First-principles data

DFT-r2SCAN predicts that Ni2NbAl [Fm-3m] (r2SCAN structure) (remark: the lattice has imaginary phonons at 295 K in one or more functionals) has a G/A (ballistic) across (001) of 0.565 ×10¹⁵ S/m², a G/A (ballistic) across (110) of 0.595 ×10¹⁵ S/m² and a G/A (ballistic) across (111) of 0.620 ×10¹⁵ S/m². transition-state theory with Eckart tunneling on PW6B95-D3(BJ)//ωB97X-D3(BJ) gives the abstraction reaction SiHCl3 + SiCl3 → SiHCl2 + SiCl4 in the gas phase a log10 k_HPL at 100 °C (k in cm³/molecule/s) of -23.0, a log10 k_HPL at 200 °C (k in cm³/molecule/s) of -21.1, a log10 k_HPL at 300 °C (k in cm³/molecule/s) of -19.8 and a log10 k_HPL at 400 °C (k in cm³/molecule/s) of -18.9. r²SCAN+rVV10 predicts that the band of the rock of CH3 bonded to Si (mixed with the antisymmetric Si-C stretch of CH3 bonded to Si; the 2nd highest in wavenumber of 3 such; 2 modes per cell) at the reacting site after the step O-H* + SiMe3(NMe2) → O-SiMe3* + HNMe2 on dried amorphous SiO2 with strained, exposed Si sites and 1.4 free OH/nm² (cell area 1.5 nm²) (remark: not checked against measurements; one small patch, and a learned potential made the glass; the product may have lower forms) has an IR intensity per cell from the dynamic dipole normal to the surface of 17 km/mol. PBE0-D3(BJ) on r²SCAN+rVV10 geometries predicts that the reaction Si-Si + H2 → Si-H + H-Si of one molecule with one Si-Si bond in hydrogenated a-SiC containing 42 atom % H (Si40C44H60 supercell) (at one representative 2.28 Å bond, attacked Si coordinated to 2 C and 2 Si, leaving Si coordinated to 3 C and 1 Si at 103°, 112° and 117° to that bond) (remark: barely checked against measurements; the glass is a bond-switching model; other bonds change too; probably about 0.2 eV too low, to judge by coupled cluster on molecules; leaves out any barrier to the bond's final parting) has a TS energy (relative to the isolated molecule and bare glass) of 2.59 eV and a ΔE‡ relative to the molecule's lowest minimum beside the bond of 2.58 eV. HSE06 on r²SCAN geometries gives an O atom (bonded to 2 In, 1 Ga and 1 Zn at 1.94 to 2.24 Å) in non-crystalline InGaZnO4 formed by cooling at 270 kelvin per picosecond (pristine structure from quench run 3) (remark: such values missed their lab check; a learned potential made the glass) a nuclear quadrupole coupling constant C_Q of ¹⁷O of -1.65 MHz. rev-vdW-DF2 predicts that CHC* dissociation to C2* + H* at the (110) surface of molybdenum (remark: this method missed its lab check) has an energy barrier for the surface reaction from the adsorbed initial state of 1.00 eV. HSE06 on r²SCAN+rVV10 geometries predicts that a free-standing (100) film of 8 cation layers cut from tetragonal (P42/nmc) Hf0.5Zr0.5O2 (indexed on a 3.6 × 3.6 × 5.2 Å cell, Hf and Zr in alternate planes, with 1 × (O replaced by 2 F) on each face per 37 Å² cell) (remark: not checked against measurements; it may have no barrier to the lower form; only metastable; the k-mesh can miss a band edge) has a χ (bulk CBM, two-surface average) of 3.20 eV. PBEsol (partly with r²SCAN force constants) + T-matrix gives the point defect Cu(i) in cubic boron arsenide (defect charge of +1) (remark: not checked against measurements) a resonance frequency for phonon scattering of 3.1 THz. collision theory for hard spheres 5 Å across gives SnCl4 + AlH(CH3)2 → SnHCl3 + Al(CH3)2Cl (gas-phase ligand exchange) (remark: not checked against measurements; no saddle was found, and the real rate may be far lower) a common logarithm of an upper bound on the second-order rate coefficient in cm³ molecule⁻¹ s⁻¹ at 100 °C in the infinite-pressure limit of -9.5, a common logarithm of an upper bound on the second-order rate coefficient in cm³ molecule⁻¹ s⁻¹ at 200 °C in the infinite-pressure limit of -9.4, a common logarithm of an upper bound on the second-order rate coefficient in cm³ molecule⁻¹ s⁻¹ at 300 °C in the infinite-pressure limit of -9.4 and a common logarithm of an upper bound on the second-order rate coefficient in cm³ molecule⁻¹ s⁻¹ at 400 °C in the infinite-pressure limit of -9.4. r²SCAN+rVV10 on rescaled r²SCAN geometries predicts that the point defect O(i) in ruthenium monosilicide [Pm-3m] (p(O2) = 1 bar, compound formation neglected) (remark: not checked against measurements) has a common logarithm of the equilibrium O-to-host atom ratio in solid solution at 100 °C of -26.3, a common logarithm of the equilibrium O-to-host atom ratio in solid solution at 400 °C of -16.3 and a common logarithm of the equilibrium O-to-host atom ratio in solid solution at 800 °C of -11.6. B2GP-PLYP-D3(BJ)//ωB97X-D3(BJ) predicts that the gas-phase dissociative ionization e⁻ + Rh(EtCp)(C2H4)2 → Rh(EtCp)(C2H4) + C2H4⁺ + 2 e⁻ (remark: not checked against measurements) has a thermodynamic threshold energy at 0 K of 12.11 eV. DFT (LDA) predicts that polar orthorhombic (Pca21) ZrO2 with Mg on 3.12% of the cation sites and compensating vacancies on 1.56% of the O sites ((001) thin film under +1% epitaxial strain, equal biaxial, one Zr31MgO63 SQS supercell, single-domain, Cartesian 1 along the longest lattice vector of the polar cell, 3 along +P with fluorite as the zero of polarization) (remark: not checked against measurements) has an elastic constant C44 of 79 GPa, an elastic constant C55 of 78 GPa and an elastic constant C66 of 110 GPa. CCSD(T)//PBE0-D3(BJ) predicts that the gas-phase reaction [Ca(NMe2)2]2 → 2 Ca(NMe2)2 (remark: not checked against measurements) has a reaction enthalpy for dissociation at 298 K of 294.9 kJ mol⁻¹. DFT-HSE06 predicts that a near-interface Si dangling bond with three Si neighbours in Al2O3/SiO2/Si(001) (0.7 Å into the Si from interface 4, the lower (001) face of Si against SiO2, Fermi level at the VBM of Si, against H2 molecules) (remark: one site in one model; not checked against measurements) has a formation energy of the defect in charge state +1 relative to the same site passivated by hydrogen of 1.12 eV, a formation energy of the defect in charge state 0 relative to the same site passivated by hydrogen of 1.11 eV and a formation energy of the defect in charge state -1 relative to the same site passivated by hydrogen of 1.98 eV. DFT (LDA) gives HfO2 with the tetragonal P42/nmc structure (lattice-matched to the polar phase's (111) plane under -3% biaxial strain, in its own preferred orientation by energy) (remark: not checked against measurements; the tetragonal cell is distorted, and is tetragonal only on average) a mean electronic dielectric constant of 4.92. RPBE + harmonic transition-state theory on rescaled r²SCAN geometries and vibrations gives diffusion of interstitial phosphorus in titanium aluminide [P4/mmm] (along the [001] axis of most rapid transport, exposed to PH3 and H2 at 1 bar each, treated as a dilute solid solution with no compound precipitation) (remark: not checked against measurements; run without spin, though r2SCAN would give the crystal moments) a log10 permeability in atoms/(m·s) at 100 °C of -10.3, a log10 permeability in atoms/(m·s) at 400 °C of 4.8 and a log10 permeability in atoms/(m·s) at 800 °C of 12.0. binary-encounter-Bethe (BEB) theory on Hartree-Fock orbitals with an ωB97M-V threshold predicts that gaseous AlH(OEt) (name: ethoxohydridoaluminium) (remark: not checked against measurements) has an electron-impact TICS at 50 eV of 9.88 Å², an electron-impact TICS at 70 eV of 10.3 Å², an electron-impact TICS at 100 eV of 9.98 Å², an electron-impact TICS at 200 eV of 7.84 Å², an electron-impact TICS at 500 eV of 4.57 Å² and an electron-impact TICS at 1000 eV of 2.77 Å². rev-vdW-DF2 predicts that Al(N(CH3)3) adsorbed on Rh(111) precovered with 9.9 AlCl per nm² (1.01 nm² cell) (remark: an adsorbed state may be short-lived) has a q_ads (Bader) of 1.18 e, a work function shift upon adsorption of -2.07 eV and an ω_max of the adsorbate (harmonic) of 3072 cm⁻¹. r²SCAN+rVV10 predicts that polar orthorhombic (Pca21) HfO2 with Al on 6.25% of the cation sites and compensating vacancies on 1.56% of the O sites (on a (111) polar-phase template at +3% epitaxial strain, in its own energetically favored orientation, one Hf30Al2O63 quasirandom configuration) (remark: the best-oriented polar phase is strongly distorted) has an effective coordination number around Al of 5.3, a mean bond length at Al sites of 1.922 Å, an effective coordination number around Hf of 6.4, a mean bond length at Hf sites of 2.129 Å, an effective coordination number around O of 3.2 and a mean bond length at O sites of 2.113 Å. DFT-HSE06 gives the point defect Na(Ga) in gallium(III) nitride (net spin moment: 1 μB for charge -1, 0 μB for charge -2) (remark: such barriers missed their lab check, and real ones can be far lower) a classical barrier for electron capture at charge state -1 (configuration-coordinate diagram) of 0.63 eV, an Eb (Marcus), electron capture, q = -1 of 0.88 eV and a Marcus barrier for hole capture in charge state -2 of 0.21 eV. r²SCAN-D4//ωB97X-D3(BJ) gives the gas-phase silylation Rh(acac)(cod) + SiH4 → Rh(SiH3)(cod) + Hacac (Hacac: acetylacetone (enol), acac: acetylacetonate, cod: 1,5-cyclooctadiene) (remark: not checked against measurements) an enthalpy change at 298 K from the separated reactants to the singlet activated complex of step 1 of 2 of 19.7 kJ mol⁻¹. DFT-r2SCAN gives interstitial H at the coincidence interface of Al-terminated θ-CuAl2(001) with Ti(0001) (interstitial solute at its most stable position, 1.08 nm² of interface per solute, lattices rotated 15° and matched at 3:15 surface cells, imposed titanium strains 0.1% and -3.6%) (remark: not checked against measurements; an idealized interface, with no sites tried inside the Ti; the partner has distorted; the host has moments that may be an artifact; the interface was relaxed in a higher electronic state) an E_seg relative to a bulk CuAl2 interstitial site (negative = bound) of -1.17 eV. rev-vdW-DF2 gives cyclic C(C(CH2)2)CCHC(CH3)CHCH adsorbed on Ru(10-15) a q_ads (Bader) of -1.07 e, a ΔΦ upon adsorption (1 adsorbate per 1.69 nm²) of -0.64 eV and an ω_max of the adsorbate (harmonic) of 3074 cm⁻¹. DFT-PBEsol gives Y- and Ta-codoped o-Hf0.5Zr0.5O2 (Pca2₁), Y at 12.5% and Ta at 12.5% of the cation sublattice (fully relaxed, one Hf12Zr12Y4Ta4O64 SQS, uniform shift-across (SA) switching path through Pbcm, O passing through the cation planes) (remark: the same calculation in r2SCAN+rVV10 missed its lab check; real films switch at far lower fields) an intrinsic coercive field from max. dE/dP along the path, forward switching of 16.2 MV/cm and an intrinsic Ec from the steepest slope of the path (backward) of 17.1 MV/cm. ωB97M-V//ωB97X-D3(BJ) predicts that the gas-phase dissociation BHMe2 → BHMe + CH3 (remark: not checked against measurements) has a BDE(0 K) of 4.53 eV. LAK on r²SCAN geometries predicts that a Zn atom (bonded to 4 O; 3.90 Å from the defect) at interstitial H (charge -1; as a hydroxyl; nearest metals Zn at 2.5 Å, Zn at 2.6 Å, Ga at 2.9 Å, In at 3.4 Å and Ga at 3.5 Å) in amorphous In-Ga-Zn-O (In:Ga:Zn = 1:1:2) (remark: such values missed their lab check; a learned potential made the glass; metals trap two of the electrons, and in HSE06 such forms are almost never as stable as charge +1) has a QCC C_Q for Zn-67 of 23.7 MHz. r²SCAN+rVV10 predicts that a free-standing (110) film of 5 cation layers cut from zinc blende (F-43m) AlN (indices based on a 4.4 × 4.4 × 4.4 Å unit cell, bare surfaces) (remark: not checked against measurements) has an absolute in-plane polar displacement of the cations with respect to the anions at mid-film of 0.037 Å and an absolute out-of-plane polar displacement of the cations with respect to the anions at mid-film of 0.000 Å. PBE0-D3(BJ)/SMD//B3LYP-D4 predicts that the aqueous cleavage of the Si-C bond of SiF3-CH3 (a cluster model of a low-k organosilicate) by F⁻ (3 further explicit waters, etchant at 1 mol/L, associative path) (remark: this method missed its lab check; the change with temperature is unreliable) has a log10 of the per-bond transition state theory rate in s⁻¹ at 80 °C in 1 M etchant of -7.4. LAK with a full core hole on r²SCAN geometries predicts that an O atom (neighbours Zn at 1.97 Å (which has 4 O), In at 2.06 Å (5 O), In at 2.12 Å (5 O)) in amorphous In-Ga-Zn-O (In:Ga:Zn = 2:1:1) (no defects, quench #1, broadening = 1 eV, energy calibrated to expt. ZnO peak) (remark: not checked against measurements; a learned potential made the glass) has an O K-edge absorption cross section at the 1st of 4 peaks of 0.93 Mb, an absolute height of the 2nd of 4 peaks in the oxygen K-edge absorption spectrum of 0.70 Mb, a maximum cross-section of the 3rd of 4 peaks in the O K-edge absorption spectrum of 0.66 Mb and an O K-edge XAS intensity at the top of peak 4 of 4 (as a cross section) of 0.33 Mb. r²SCAN-D4//ωB97X-D3(BJ) gives the gas-phase electron-impact dissociative ionization e + Si(SiCl3)Cl2 → Si(SiCl3)Cl⁺ + Cl + 2e (remark: not checked against measurements) a thermodynamic threshold energy at 0 K of 12.00 eV. r²SCAN+rVV10 gives an O_3≡Si• defect near the SiO2/Si(001) interface (model 2) (2.6 Å into the amorphous SiO2 from interface 1, total charge 0, reaction: Si• + H2O → Si-OH + H) (remark: one path at one site in one model; not checked against measurements) an energy barrier from the initial state to the transition state of 0.99 eV, an Ea,rev of 1.40 eV and a reaction energy of -0.41 eV. PBE0-D3(BJ)//ωB97X-D3(BJ) predicts that gaseous GaFI2 (name: fluorodiiodogallium) (remark: not checked against measurements) has an adiabatic ionization potential of 9.72 eV and an EA (adiabatic) of 2.07 eV.